An O atom (neighbours Ga at 1.85 Å (which has 3 O), Zn at 2.02 Å (4 O), In at 2.20 Å (5 O), Zn at 2.29 Å (4 O); 2.61 Å from the defect) at an O vacancy (charge +1; the missing O was bonded to 1 In, 1 Ga and 1 Zn; nearest metals Ga at 1.9 Å, Zn at 2.3 Å, In at 2.5 Å, Zn at 3.2 Å and In at 3.4 Å) in amorphous InGaZnO4 was studied in LAK on r²SCAN geometries (remark: a learned potential made the glass; it may ionize in a larger cell; this form is never the stable one in HSE06), where its site-projected s spin magnetisation (PAW sphere) equals 0.008 electrons and its p component of the local spin magnetization in the PAW sphere equals 0.050 electrons.
Within LAK on r²SCAN geometries, an In atom (neighbours O at 2.10, 2.16, 2.17, 2.18, 2.23 and 2.30 Å; nearest metal Zn at 3.11 Å; 3.36 Å from the defect) at interstitial H (charge 0; as H on metal; nearest metals Zn at 1.7 Å, In at 1.8 Å, Zn at 2.7 Å, Ga at 3.3 Å and In at 3.4 Å) in In-Ga-Zn oxide (amorphous, 1:1:2 metal atomic ratio) (remark: a learned potential made the glass; the structure isn't a minimum in HSE06; this form is never the stable one in HSE06) is found to have a site-projected s spin magnetisation (PAW sphere) of -0.003 electrons, a p component of the local spin magnetization in the PAW sphere of -0.004 electrons and a net spin of d character in the atom's projector augmented-wave sphere of 0.000 electrons.
Within LAK on r²SCAN geometries, an O atom (neighbours Ga at 1.92 Å (which has 3 O), Zn at 1.95 Å (4 O), Zn at 2.09 Å (4 O), Zn at 2.11 Å (4 O); 2.79 Å from the defect) at an O vacancy (charge +1; the missing O was bonded to 1 In, 2 Ga and 1 Zn; nearest metals Ga at 1.7 Å, Zn at 2.2 Å, In at 2.6 Å, Ga at 2.8 Å and Ga at 3.1 Å) in In-Ga-Zn oxide (amorphous, 1:3:6 metal atomic ratio) (remark: a learned potential made the glass; this form is never the stable one in HSE06) is found to have a site-projected s spin magnetisation (PAW sphere) of 0.010 electrons and a p component of the local spin magnetization in the PAW sphere of 0.063 electrons.
An O atom (neighbours Ga at 1.89 Å (which has 4 O), Ga at 1.90 Å (3 O), Ga at 2.05 Å (6 O), Ga at 2.34 Å (5 O); 3.51 Å from the defect) at an O vacancy holding one H (charge 0; as H on metal; the missing O was bonded to 3 Ga; nearest metals Ga at 1.6 Å, Ga at 2.1 Å, Ga at 2.1 Å, Zn at 3.4 Å and Ga at 3.5 Å) in non-crystalline Ga-Zn oxide of metal composition Ga:Zn = 2:1 was studied in r2SCAN (remark: a learned potential made the glass; this form is never the stable one in HSE06), where its site-projected s spin magnetisation (PAW sphere) equals 0.004 electrons and its p component of the local spin magnetization in the PAW sphere equals 0.041 electrons.
A Ga atom (neighbours O at 1.84, 1.90 and 1.94 Å; nearest metal Zn at 2.76 Å; 1.66 Å from the defect) with the most spin in its sphere at an O vacancy (charge +1; the missing O was bonded to 1 Ga and 3 Zn; nearest metals Ga at 1.7 Å, Zn at 1.7 Å, Zn at 2.2 Å, Zn at 2.6 Å and Zn at 2.9 Å) in In-Ga-Zn oxide (amorphous, 1:1:4 metal atomic ratio) was studied in LAK on r²SCAN geometries (remark: a learned potential made the glass; this form is never the stable one in HSE06), where its site-projected s spin magnetisation (PAW sphere) equals 0.129 electrons, its p component of the local spin magnetization in the PAW sphere equals 0.128 electrons and its net spin of d character in the atom's projector augmented-wave sphere equals -0.002 electrons.
Within LAK on r²SCAN geometries, a Zn atom (neighbours O at 1.88, 1.91 and 2.20 Å; nearest metal Ga at 2.74 Å; 4.56 Å from the defect) at an O vacancy holding one H (charge 0; as H on metal; the missing O was bonded to 3 Ga; nearest metals Ga at 1.9 Å, Ga at 1.9 Å, Ga at 2.5 Å, Ga at 3.3 Å and Ga at 3.3 Å) in In-Ga-Zn oxide (amorphous, 1:3:2 metal atomic ratio) (remark: a learned potential made the glass; this form is never the stable one in HSE06) is found to have a site-projected s spin magnetisation (PAW sphere) of 0.038 electrons, a p component of the local spin magnetization in the PAW sphere of 0.045 electrons and a net spin of d character in the atom's projector augmented-wave sphere of 0.016 electrons.
Within LAK on r²SCAN geometries, a Zn atom (neighbours O at 1.93, 1.97 and 2.01 Å; nearest metal Zn at 2.78 Å; 1.67 Å from the defect) with the most spin in its sphere at an O vacancy (charge +1; the missing O was bonded to 1 In and 2 Zn; nearest metals Zn at 1.7 Å, Zn at 1.9 Å, In at 2.1 Å, Zn at 3.4 Å and Zn at 3.5 Å) in non-crystalline In-Zn oxide of metal composition In:Zn = 1:1 (remark: a learned potential made the glass; this form is never the stable one in HSE06) is found to have a site-projected s spin magnetisation (PAW sphere) of 0.053 electrons, a p component of the local spin magnetization in the PAW sphere of 0.058 electrons and a net spin of d character in the atom's projector augmented-wave sphere of -0.002 electrons.
An In atom (neighbours O at 2.03, 2.08, 2.08 and 2.08 Å; nearest metal Zn at 3.02 Å; 2.51 Å from the defect) at an O vacancy holding one H (charge 0; as H on metal; the missing O was bonded to 3 In and 1 Ga; nearest metals In at 1.8 Å, In at 1.9 Å, In at 2.5 Å, In at 3.3 Å and In at 3.4 Å) in In-Ga-Zn oxide (amorphous, 4:1:1 metal atomic ratio) was studied in r2SCAN (remark: a learned potential made the glass; it may ionize in a larger cell; this form is never the stable one in HSE06), where its site-projected s spin magnetisation (PAW sphere) equals 0.002 electrons, its p component of the local spin magnetization in the PAW sphere equals -0.001 electrons and its net spin of d character in the atom's projector augmented-wave sphere equals 0.000 electrons.
Within LAK on r²SCAN geometries, a Zn atom (neighbours O at 1.97, 1.98, 2.01 and 2.04 Å; H at 1.82 Å; nearest metal Zn at 2.82 Å; 1.82 Å from the defect) at interstitial H (charge 0; as H on metal; nearest metals Zn at 1.8 Å, Zn at 1.8 Å, Zn at 2.7 Å, Zn at 2.9 Å and Zn at 2.9 Å) in amorphous Ga-Zn oxide (Ga:Zn = 1:5) (remark: a learned potential made the glass; this form is never the stable one in HSE06) is found to have a site-projected s spin magnetisation (PAW sphere) of -0.011 electrons, a p component of the local spin magnetization in the PAW sphere of -0.004 electrons and a net spin of d character in the atom's projector augmented-wave sphere of 0.079 electrons.
A Ga atom (neighbours O at 1.83, 1.90, 1.95 and 2.32 Å; nearest metal Zn at 2.48 Å; 1.93 Å from the defect) with the most spin in its sphere at an O vacancy (charge +1; the missing O was bonded to 1 In, 1 Ga and 2 Zn; nearest metals Ga at 1.9 Å, Zn at 2.2 Å, Zn at 2.2 Å, In at 2.4 Å and In at 3.5 Å) in In-Ga-Zn oxide (amorphous, 3:2:1 metal atomic ratio) was studied in HSE06 on r²SCAN geometries (remark: a learned potential made the glass; it may ionize in a larger cell; this form is never the stable one in HSE06), where its site-projected s spin magnetisation (PAW sphere) equals 0.071 electrons, its p component of the local spin magnetization in the PAW sphere equals 0.087 electrons and its net spin of d character in the atom's projector augmented-wave sphere equals 0.018 electrons.
An O atom (neighbours Ga at 1.87 Å (which has 4 O), In at 2.10 Å (4 O), In at 2.25 Å (6 O); 3.1 Å from the defect) at an O vacancy holding one H (charge 0; as H on metal; the missing O was bonded to 2 In, 1 Ga and 1 Zn; nearest metals In at 1.9 Å, In at 2.0 Å, In at 2.6 Å, In at 2.8 Å and Ga at 3.4 Å) in In-Ga-Zn oxide (amorphous, 2:3:1 metal atomic ratio) was studied in LAK on r²SCAN geometries (remark: a learned potential made the glass; this form is never the stable one in HSE06), where its site-projected s spin magnetisation (PAW sphere) equals 0.008 electrons and its p component of the local spin magnetization in the PAW sphere equals 0.089 electrons.
Within LAK on r²SCAN geometries, an O atom (neighbours Ga at 1.83 Å (which has 3 O), Ga at 1.90 Å (4 O), Zn at 2.14 Å (5 O); 2.95 Å from the defect) at an O vacancy (charge +1; the missing O was bonded to 2 Ga and 1 Zn; nearest metals Ga at 1.9 Å, Zn at 1.9 Å, Ga at 2.5 Å, Zn at 3.0 Å and Ga at 3.4 Å) in non-crystalline Ga-Zn oxide of metal composition Ga:Zn = 1:1 (remark: a learned potential made the glass; this form is never the stable one in HSE06) is found to have a site-projected s spin magnetisation (PAW sphere) of 0.005 electrons and a p component of the local spin magnetization in the PAW sphere of 0.076 electrons.